* wurtzstannite Cu2HgGeS4: GLLB-SC computed lowest direct bandgap 1.088 eV; vs experiment: band gap = 1.6 eV (high-temperature orthorhombic)
* CaH2 (Fm-3m), -1% equibiaxial strain in (001): r2SCAN total energy per atom referenced to zero strain 1.132 meV per atom, mean biaxial stress (tension positive) -1.138 GPa
* Ca6SO2F6 (P-31m): rVV10 B_0 83 GPa
* Zn4InPbSi2As8 (Amm2), under uniaxial strain of +1% in the [010] direction: r2SCAN average volume per atom 23.6 A^3/atom